Calculated properties

HSE03 predicts that Bi<sub>4</sub>Sb<sub>4</sub>S<sub>6</sub>Te<sub>5</sub>Se [Pm] has a calculated bandgap of 0.78 eV.